DFT results

formula  space group  system  method  remark  result
amorphous indium tin oxide (In:Sn = 5:1 in atomic ratio) with interstitial hydrogen  -  structure 3, 155 atoms per cell  HISS  a learned potential made the glass; the activation energy is too high, to judge by measurements on In-Ga-Zn oxides  percolation barrier for migration, referenced to the deepest site, charge +1 1.49 eV
4H-silicon carbide  -  interstitial N paired with substitutional Ti on the Si site, 4H polytype, charge +2, spin 1/2, on the quasi-cubic site of Si, about Cs symmetry, nucleus: N with 1 C at 1.26 Å, 1 Si at 1.83 Å and 1 Ti at 2.15 Å, part of the defect and with the most spin  PBEsol on HSE06 geometries  -  isotropic hyperfine parameter A<sub>iso</sub> of ¹⁴N 12.3 MHz; dipolar hyperfine coupling T of ¹⁴N (A∥ = A<sub>iso</sub> + 2T) 23.3 MHz; ¹⁴N nuclear quadrupole coupling constant 2.36 MHz; ∫(ρ↑ − ρ↓) dV over the atom's Voronoi cell 0.421 electrons
HF together with H<sub>3</sub>O⁺ cleaving the Si–H bond of Si(SiH<sub>3</sub>)(OH)<sub>2</sub>–H in water, a silicon cluster model  -  3 more waters included explicitly, 1 mol dm⁻³ etchant with its components already associated, proceeds associatively  LC-ωPBE-D3(BJ)/SMD//B3LYP-D4  this method missed its lab check; the change with temperature is unreliable  common logarithm of the transition-state theory (TST) rate per bond per second with 1 molar pre-associated etchant at 80 °C 0.6
Ag-decorated Σ5 (310)[001] symmetric tilt GB in face-centred cubic Ir  -  substitutional at Ir site, 4.28 solute atoms/nm²  PBEsol + SOC + Landauer transport  the same calculation in r2SCAN missed its lab check on pure metals' clean boundaries; the solute changed the boundary's structure; may not be converged  ΔRA relative to the clean boundary -0.006 fΩ m²; resistance-area product 0.820 fΩ m²; electron reflection coefficient R (mean) 61.5 %; Landauer conductance per unit cross-sectional area 0.7502 ×10¹⁵ S/m²
initially unpassivated tungsten (110) surface with bromine adsorbed to an areal density of 3.5 atoms/nm²  -  0.85 nm² supercell  r²SCAN+rVV10  -  number of severed backbonds in the slab cell 0
post-reaction complex of the ligand exchange Nb(CH<sub>3</sub>)<sub>2</sub>F<sub>3</sub> + Al(CH<sub>3</sub>)<sub>3</sub> → Nb(CH<sub>3</sub>)<sub>3</sub>F<sub>2</sub> + Al(CH<sub>3</sub>)<sub>2</sub>F in the gas phase  -  spin singlet  ωB97X-D3(BJ)  -  r(Nb–F) of the scissile bond 2.18 Å; MBO(Nb–F) for the bond broken during the reaction 0.36; r(Al–C) of the scissile bond 3.55 Å; MBO(Al–C) for the bond broken during the reaction 0.00; r_Nb–C (bond formed during the reaction) 2.14 Å; MBO(Nb–C) for the bond formed during the reaction 1.20
zinc-blende indium arsenide  -  interstitial Zn, N<sub>defect</sub> = 1e20 cm^-3, charge state +2, free-carrier scattering omitted  HSE06 (partly with r²SCAN force constants) + T-matrix and Boltzmann transport  the same calculation in r2SCAN missed its lab check on dopants that give free carriers; the defect's scattering is probably a little low  k<sub>L</sub> (T = 300 K, boundary scattering length 20 nm) 2.68 W/m-K; k<sub>L</sub> (T = 300 K, boundary scattering length 100 nm) 5.26 W/m-K; k<sub>L</sub> (T = 300 K, boundary scattering length 1000 nm) 10.2 W/m-K
WOF<sub>4</sub>* dissociation to WOF<sub>3</sub>* + F* on the (112) face of Si-terminated tetragonal WSi<sub>2</sub> carrying 3.2 N(CH<sub>3</sub>)<sub>2</sub> per nm²  -  supercell area of 1.24 nm²  optB88-vdW//rev-vdW-DF2  the same calculation in rev-vdW-DF2 missed its lab check on clean surfaces' barriers; DFT didn't follow the whole path; the clean surface's value is doubtful  change in apparent activation energy relative to the clean surface, both measured from the gas phase 0.18 eV
surface reaction N<sub>2</sub>O_ads → N<sub>2</sub>_ads + O_ads on Mo(110) with 4.5 × 10¹⁴ cm⁻² of preadsorbed N(CH<sub>3</sub>)<sub>2</sub>  -  supercell area of 1.12 nm²  RPBE//rev-vdW-DF2  not checked against measurements; an adsorbed state may be short-lived; it may split as it lands  reaction energy for separately adsorbed reactants and products -3.14 eV
In_2 on single-layer MoTe<sub>2</sub>  -  most stable cluster geometry obtained, surface reaction not included  PBEsol  the same calculation in r2SCAN+rVV10 missed its lab check  energy released per atom when isolated adatoms aggregate into the cluster (positive if exothermic) 0.19 eV; reaction energy for cluster(N) → cluster(N−1) + isolated adatom, all adsorbed 0.37 eV; E<sub>bind</sub> per atom, free-atom reference (positive = stable) 1.48 eV
wurtzite ZnO  P63mc  N on O's site next to Na on Zn's site, charge -1, spin 1/2, about C3v symmetry, nucleus: O with 4 Zn at 1.96 to 1.99 Å, 3.29 Å from the atom with the most spin, mean of 6 alike  r²SCAN on HSE06 geometries  -  e²qQ/h for ¹⁷O -0.37 MHz; ∫(ρ↑ − ρ↓) dV over the atom's Voronoi cell -0.001 electrons
an extra P atom in amorphous Ta50C25N25  -  relaxed from the largest voids, mean over sites  r2SCAN  a learned potential made the glass  Bader charge of P at its equilibrium site -0.84 e; Bader volume of P at its equilibrium site 16.5 Å^3; local magnetic moment of P in the relaxed position 0 μB; shortest P–X distance (X = any atom), relaxed geometry 2.16 Å